First-principles data

Q: What does LDA give for the (10-10) surface of ZrN in P63/mmc (10.9 Å film)?
A: The mean nearest-neighbour (NN) spacing is 2.220 Å, the slab thickness between the outermost nuclei is 9.554 Å and the closest atom–atom distance is 2.177 Å.

Q: What does GGA-PBEsol give for the (110) facet of SrCaPBr in P4/mmm (6.1 Å film)?
A: The mean nearest-neighbour (NN) spacing is 2.924 Å, the slab thickness between the outermost nuclei is 3.257 Å and the closest atom–atom distance is 2.922 Å.

Q: What does GGA-PBEsol give for the (100) facet of ordered Ni2Ge0.5Si0.5 in Pmn2_1 (7.5 Å film)?
A: The mean nearest-neighbour (NN) spacing is 2.338 Å, the slab thickness between the outermost nuclei is 6.192 Å and the closest atom–atom distance is 2.274 Å.

Task: estimate the r²SCAN result for the (11-20) facet of sodium bismuth disulfide in R-3m (16.3 Å film).
Answer: mean nearest-neighbour (NN) spacing 2.684 Å, slab thickness between the outermost nuclei 14.18 Å and closest atom–atom distance 2.576 Å